{"formula": "Na₂BaPtH₈", "sg": "P-3m1", "xc": "r2SCAN shifted to the HSE06 gap", "refractive index n (λ → ∞)": 1.86, "ε_inf": 3.47, "index of refraction n for 589 nm light": 1.93, "long-wavelength birefringence": 0.019, "birefringence Δn at 589 nm": 0.011, "photon energy at which the direct absorption coefficient reaches 1 μm⁻¹ [eV]": 3.24}
{"formula": "K3Na2GaBr6", "sg": "C2/m", "xc": "r2SCAN+rVV10", "NN Na–Br separation [Å]": 2.99, "NN Ga–Br separation [Å]": 3.10, "NN K–Br separation [Å]": 3.19}